crystal & symmetry & case & functional & remark & result \\
\hline
Ca3LaNi2 & C2/m & - & DFT (r2SCAN) & - & compression modulus 26 GPa \\
Cs$_{2}$Te$_{3}$ & Cmc2$_{1}$ & - & DFT (r2SCAN) & - & computed min. direct gap 0.92 eV \\
U$_{3}$Co$_{2}$Si$_{7}$ & Cmmm & - & DFT (r2SCAN) & - & ratio of the second-largest to the largest principal plasma energy 0.83; integrated solar absorptance A$_{sol}$ of an optically flat surface 45 %; visible light transmittance of a film 200 nm thick 0.00 %; localised surface plasmon Q factor (−ε$_{1}$/ε$_{2}$) for 555 nm light 0.00; reflectivity R(λ = 555 nm) 52 %; reflectance difference between polarizations at 555 nm 6 points \\
CaGaP & Cmcm & - & DFT (r2SCAN) & - & enthalpy of formation -0.95 eV per atom \\
TiGeO4 & Cmmm & temperature: 300, grain: 20 & Boltzmann equation in PET-MAD, on a structure that the potential relaxed and DFT didn't & - & average κ$_{L}$ at 300 K (MLIP, BTE) 18.71 W/m·K; lattice thermal conductivity along the most conductive direction at 300 K from the Boltzmann transport equation with a machine-learned potential 25.10 W/m·K; lattice thermal conductivity along the least conductive direction at 300 K (BTE, machine-learned potential) 14.48 W/m·K; max/min LTC anisotropy at 300 K (MLIP-BTE) 1.73; orientation-averaged phonon thermal conductivity at 300 K excluding phonon-isotope scattering (BTE with MLIP force constants) 19.00 W/m·K; mode-averaged relative phonon linewidth ⟨Γ/ω⟩ (MLFF + BTE, 300 K) 2.49 % \\
Γ-Fe$_{4}$Zn$_{9}$ & - & - & DFT (r2SCAN) & - & enthalpy of formation -0.03 eV per atom \\
luzonite-type In$_{0.25}$Ga$_{0.75}$P & P-43m & - & r²SCANh & - & total (electronic + ionic) dielectric constant 11.3 \\
Nd$_{2}$O$_{2}$(O$_{2}$) & C2/m & - & r²SCAN+rVV10 & - & enthalpy of formation -3.15 eV per atom \\
B2 RhAl & Pm-3m & - & DFT (r2SCAN) & - & compression modulus 216 GPa \\
AlCrW2O8 & Cm & temperature: 300 & r²SCAN+U & - & Γ$_{4ph}$/Γ$_{total}$ of heat-carrying phonons at 300 K (r2SCAN+U, BTE) 3.4 %; MFP above which phonons contribute half of κ$_{L}$ at 300 K from the Boltzmann transport equation with r²SCAN+U 63.0 nm \\
tetragonal Ag2CuTaTe4 & P-42m, #111 & - & r²SCAN+rVV10 with independent particles and HSE06's gap & - & polarization-dependent absorption edge shift 0.03 eV; IPA optical dielectric constant 8.17; theoretical maximum solar cell efficiency for a film 500 nm thick 10.9 %; α at λ = 589 nm 0.00 per μm \\
CdBeO2 & I-42d & (101) surface & DFT (r2SCAN) & - & E$_{surf}$ 1.35 J/m2 \\
Ti$_{2}$N$_{2}$F & I4/mmm & - & DFT (r2SCAN) & - & electron-phonon resistivity at 300 K 38.7 μΩ·cm \\
Ce$_{7}$ZrO$_{16}$ & P4/mmm & - & DFT (r2SCAN) & - & mass per unit volume 7.02 g/cm^3; energy relative to competing phases 24 meV/atom; E$_{coh}$ per atom 6.99 eV per atom \\
orthorhombic GeS & Pnma & - & r²SCAN+D4 & - & G 23 GPa; Young modulus 54 GPa \\
EuIr$_{4}$In$_{2}$Ge$_{4}$ & I-42m & - & DFT (r2SCAN) & - & mass per unit volume 11.40 g/cm^3; energy relative to competing phases -43 meV/atom; E$_{coh}$ per atom 5.20 eV per atom \\
Hg$_{5}$Se & C2/m & - & r²SCAN+rVV10 & - & compression modulus 46 GPa \\
Cs$_{2}$Li$_{2}$SiO$_{4}$ & P-1 & - & DFT (r2SCAN) & - & mass per unit volume 4.30 g/cm^3; energy relative to competing phases -24 meV/atom; E$_{coh}$ per atom 4.66 eV per atom \\
CuNbO3 & C2/m & - & r²SCAN+U & - & G 25 GPa; Young modulus 65 GPa \\
Zn$_{3}$Al$_{2}$S$_{6}$ & R3 & - & evGW0 & - & computed VBM–CBM gap 4.48 eV \\
ScNbGaC & P-6m2 & - & DFT (r2SCAN) & - & enthalpy of formation -0.67 eV per atom \\
tetragonal Bi$_{2}$SrZn & I4/mmm & (118) face & DFT (r2SCAN) & - & E$_{surf}$ 0.50 J/m2 \\
Hf5Bi4 & P63/mcm & - & DFT (r2SCAN) & - & compression modulus 101 GPa \\
(103)-oriented CaB$_{2}$C$_{2}$ surface & I4/mcm & - & DFT (r2SCAN) & - & E$_{surf}$ 1.50 J/m2 \\
(131)-oriented Ca$_{3}$Ga$_{4}$O$_{9}$ surface & Cmm2 & - & DFT (r2SCAN) & may be polar & E$_{surf}$ 1.20 J/m2 \\
Ca3Zr2O7 & Cmcm & - & r²SCAN with the gap of HSE06, with independent particles & - & k$_{film}$(193 nm) 0.45; film RI at 193 nm 2.76 \\
AlSiCN & Pmn2$_{1}$ & temperature: 300, grain: 20 & hybrid DFT (HSE06) & - & lattice thermal cond. κ$_{latt}$ ∥ c (T = 300 K, HSE06, Boltzmann eq.) 241.90 W/m·K \\
Rb$_{3}$TlO$_{3}$ & P2$_{1}$/c & - & r²SCAN+rVV10 & - & enthalpy of formation -1.26 eV per atom \\
BaGa$_{2}$Ge$_{2}$O$_{8}$ & P2$_{1}$/c & - & hybrid DFT (HSE06) & - & enthalpy of formation -2.12 eV per atom \\
TiV$_{6}$Cr & Pm-3 & - & DFT (r2SCAN) & - & highest magnetic moment on any atom 2.22 Bohr magnetons; magnetisation μ$_{0M}$ 0.01 T; abs(P(E$_{F}$)) 5 %; energy of the lowest non-ferromagnetic order relative to the ferromagnetic state 97 meV per magnetic atom \\
CuNiMnO$_{4}$ & P4$_{3}$22 & - & r²SCAN+U with independent particles and r²SCAN+U's gap, where absorption reaches 1 per μm & by direct transitions alone, 0.15 eV above the indirect gap & threshold energy hν for an absorption coefficient of 1 per micron 0.63 eV \\
CoGeS & Pbca & - & DFT (r2SCAN) & - & compression modulus 134 GPa \\